Simulation summary

At the HSE06 on r²SCAN+rVV10 geometries level, AlN in the zinc blende structure with beryllium occupying 18.8% of the cation sites and compensating vacancies at 6.25% of the nitrogen sites (stress-free, one quasi-random Al39Be9N45 cell) (remark: not checked against measurements) shows a highest filled level relative to the wurtzite phase's (aligned at the anions) of 0.15 eV and a lowest empty level relative to the wurtzite phase's (aligned at the anions) of -0.39 eV.
At the r²SCAN on r²SCAN+rVV10 geometries level, an O atom (in C9H17N2O3Zr; bonded to 2 O) of the adsorbed product of the step O-Zr(C5H5)(NMe2)2* + O3 → O-Zr(NMe2)2(C5H5O3)* (earlier: ZrCp(NMe2)3 binds at O-H and loses NMe2 as HNMe2) on α-cristobalite SiO2(101) with 4.9 single silanols per nm² (coverage 0.61 per nm²) (remark: the product may have lower forms; less sure, as electrons probably drifted into a level that the hole pulls down) shows a Bader charge of O (with the core hole, counting its charge) of -0.01 e and an adsorbate's gain of Bader electrons with the core hole (which overstates the charge transfer) of 0.09.
According to r²SCAN ΔSCF on r²SCAN+rVV10 geometries, a surface O atom (bonded to 2 H; accepting an H bond from O, donating an H bond to F, donating an H bond to O; 0.2 Å above the adsorbate-free surface's top heavy atom) beside reacted HF (split into F (on Al) and H2O (with OH from the slab, with no bond to the surface)) on hydroxylated α-Al2O3(0001), with 5.1 terminal OH and 5.1 bridging OH per nm² (coverage 0.73 per nm²) (remark: its lab check passed, but had no case like this; other products may be lower) has a core-level O 1s binding energy (from the vacuum level of the adsorbate-free surface, calibrated to one measured line) of 538.59 eV, a core-level O 1s binding-energy shift (relative to the substrate's own line) of 2.07 eV, an initial-state part of the O 1s shift (relative to the substrate's own line) of 0.78 eV and a final-state (screening) part of the O 1s shift (relative to the substrate's own line) of 1.29 eV.
According to HSE06 on r²SCAN geometries, an H atom (of a hydroxyl; nearest O at 1.020 and 1.52 Å; its O has Zn at 2.05 Å (which has 4 O), In at 2.18 Å (6 O), In at 2.22 Å (5 O)) at interstitial H (charge +1; as a hydroxyl; nearest metals Zn at 2.2 Å, In at 2.5 Å, Zn at 2.5 Å, In at 2.5 Å and In at 2.6 Å) in amorphous phase of In-Ga-Zn-O with 5:1:6 cation stoichiometry (remark: such values missed their lab check, which had only other elements; a learned potential made the glass) has a quadrupole coupling C_Q of ²H of 0.143 MHz and a field-gradient asymmetry η of 0.07.